HSE06 hybrid DFT gives Na4SnO3 (space group Cc) a theoretical band-gap energy of 2.62 eV.
GW (G0W0 from r²SCAN) gives monoclinic gallium sesquiselenide a theoretical band-gap energy of 2.45 eV. When it is measured, the band gap is 1.98 eV (β, 300 K, electrical).